Simulation summary

Ca2HfS4 (space group Pbam)
functional: LDA
remark: doubtful: it includes the strain energy of another functional's geometry
formation energy: -2.15 eV per atom

KAlTe2 (space group P42/m)
functional: HSE06
formation energy: -0.90 eV per atom

Ba4GeTeIBr (space group Imma), Imma order with 100% unlike pairs
functional: HSE06
formation energy: -1.62 eV per atom

α-carbon tetrafluoride
functional: PET-MAD-S 1.6+D3(BJ) (machine-learned potential)
formation energy: -2.05 eV per atom